## two-atom system of uncharged B and I in free space, lowest-energy electronic solution found, head-on encounter, energy as ECM
scalar-relativistic PBE0 results
remark: not checked against measurements
minimum approach distance at an energy of 1000 eV: 0.4105 Å
minimum approach distance at an energy of 3000 eV: 0.2576 Å

## two-atom system of uncharged Cu and Ta in free space, lowest-energy electronic solution found, head-on encounter, energy as ECM
scalar-relativistic LDA results
remark: not checked against measurements
minimum approach distance at an energy of 300 eV: 0.855 Å
minimum approach distance at an energy of 1000 eV: 0.647 Å
minimum approach distance at an energy of 3000 eV: 0.4732 Å

## two-atom system of uncharged Co and Xe in free space, lowest-energy electronic solution found, head-on encounter, energy as ECM
scalar-relativistic Hartree-Fock results
remark: not checked against measurements
minimum approach distance at an energy of 3 eV: 2.285 Å
minimum approach distance at an energy of 10 eV: 1.781 Å
minimum approach distance at an energy of 30 eV: 1.438 Å
minimum approach distance at an energy of 100 eV: 1.120 Å
minimum approach distance at an energy of 300 eV: 0.876 Å
minimum approach distance at an energy of 1000 eV: 0.628 Å

## two-atom system of uncharged V and Se in free space, lowest-energy electronic solution found, head-on encounter, energy as ECM
scalar-relativistic r²SCAN results
remark: not checked against measurements
minimum approach distance at an energy of 300 eV: 0.784 Å
minimum approach distance at an energy of 1000 eV: 0.543 Å
minimum approach distance at an energy of 3000 eV: 0.381 Å

## two-atom system of uncharged Ga and Br in free space, lowest-energy electronic solution found, head-on encounter, energy as ECM
scalar-relativistic LDA results
remark: not checked against measurements
minimum approach distance at an energy of 1000 eV: 0.594 Å
minimum approach distance at an energy of 3000 eV: 0.4135 Å

## two-atom system of uncharged Ca and Mo in free space, lowest-energy electronic solution found, head-on encounter, energy as ECM
scalar-relativistic ωB97M-V results
remark: not checked against measurements
minimum approach distance at an energy of 1 eV: 2.285 Å
minimum approach distance at an energy of 3 eV: 1.867 Å
minimum approach distance at an energy of 10 eV: 1.564 Å
minimum approach distance at an energy of 30 eV: 1.323 Å
minimum approach distance at an energy of 100 eV: 1.043 Å
minimum approach distance at an energy of 300 eV: 0.808 Å

## two-atom system of uncharged Y and Lu in free space, lowest-energy electronic solution found, head-on encounter, energy as ECM
scalar-relativistic Hartree-Fock results
remark: not checked against measurements
minimum approach distance at an energy of 1 eV: 2.405 Å
minimum approach distance at an energy of 3 eV: 2.157 Å
minimum approach distance at an energy of 10 eV: 1.812 Å
minimum approach distance at an energy of 30 eV: 1.505 Å
minimum approach distance at an energy of 100 eV: 1.190 Å
minimum approach distance at an energy of 300 eV: 0.936 Å

## two-atom system of uncharged Ti and Sr in free space, lowest-energy electronic solution found, head-on encounter, energy as ECM
scalar-relativistic ωB97M-V results
remark: not checked against measurements
minimum approach distance at an energy of 1000 eV: 0.566 Å
minimum approach distance at an energy of 3000 eV: 0.3891 Å

## two-atom system of uncharged Ti and Zr in free space, lowest-energy electronic solution found, head-on encounter, energy as ECM
scalar-relativistic ωB97M-V results
remark: not checked against measurements
minimum approach distance at an energy of 1000 eV: 0.573 Å
minimum approach distance at an energy of 3000 eV: 0.3938 Å

## isolated neutral O–O atom pair, lowest-energy electronic solution found, head-on encounter, energy as ECM
scalar-relativistic CCSD(T) results
remark: not checked against measurements; less sure, as one determinant describes the pair poorly
minimum approach distance at an energy of 100 eV: 0.569 Å
minimum approach distance at an energy of 300 eV: 0.4153 Å

## an isolated pair of neutral Zn and Ba atoms, lowest electronic state found, head-on collision, by centre-of-mass energy
scalar-relativistic ωB97M-V results
remark: not checked against measurements
minimum approach distance at an energy of 1 eV: 2.780 Å
minimum approach distance at an energy of 3 eV: 2.243 Å
minimum approach distance at an energy of 10 eV: 1.786 Å
minimum approach distance at an energy of 30 eV: 1.453 Å
minimum approach distance at an energy of 100 eV: 1.133 Å
minimum approach distance at an energy of 300 eV: 0.888 Å

## an isolated pair of neutral Kr and Sb atoms, lowest electronic state found, head-on collision, by centre-of-mass energy
scalar-relativistic Hartree-Fock results
remark: not checked against measurements
minimum approach distance at an energy of 1 eV: 2.919 Å
minimum approach distance at an energy of 3 eV: 2.454 Å
minimum approach distance at an energy of 10 eV: 1.912 Å
minimum approach distance at an energy of 30 eV: 1.569 Å
minimum approach distance at an energy of 100 eV: 1.221 Å
minimum approach distance at an energy of 300 eV: 0.940 Å

## two-atom system of uncharged Cl and Se in free space, lowest-energy electronic solution found, head-on encounter, energy as ECM
scalar-relativistic LDA results
remark: not checked against measurements
minimum approach distance at an energy of 1 eV: 1.631 Å
minimum approach distance at an energy of 3 eV: 1.572 Å
minimum approach distance at an energy of 10 eV: 1.442 Å
minimum approach distance at an energy of 30 eV: 1.258 Å
minimum approach distance at an energy of 100 eV: 1.003 Å
minimum approach distance at an energy of 300 eV: 0.745 Å

## two-atom system of uncharged Si and Br in free space, lowest-energy electronic solution found, head-on encounter, energy as ECM
scalar-relativistic r²SCAN results
remark: not checked against measurements
minimum approach distance at an energy of 1000 eV: 0.501 Å
minimum approach distance at an energy of 3000 eV: 0.3282 Å

## an isolated pair of neutral Ga and Sb atoms, lowest electronic state found, head-on collision, by centre-of-mass energy
scalar-relativistic r²SCAN results
remark: not checked against measurements
minimum approach distance at an energy of 1 eV: 1.950 Å
minimum approach distance at an energy of 3 eV: 1.823 Å
minimum approach distance at an energy of 10 eV: 1.615 Å
minimum approach distance at an energy of 30 eV: 1.379 Å
minimum approach distance at an energy of 100 eV: 1.112 Å
minimum approach distance at an energy of 300 eV: 0.886 Å

## two-atom system of uncharged Se and Bi in free space, lowest-energy electronic solution found, head-on encounter, energy as ECM
scalar-relativistic ωB97M-V results
remark: not checked against measurements; lacks spin-orbit coupling, which matters here
minimum approach distance at an energy of 1 eV: 1.948 Å
minimum approach distance at an energy of 3 eV: 1.873 Å
minimum approach distance at an energy of 10 eV: 1.712 Å
minimum approach distance at an energy of 30 eV: 1.494 Å
minimum approach distance at an energy of 100 eV: 1.210 Å